niggliite (SnPt), species: H2S
functional: r²SCAN
energy released on H2S uptake: 0.49 eV per molecule
H2S uptake by weight in the first reaction step: 10.9 %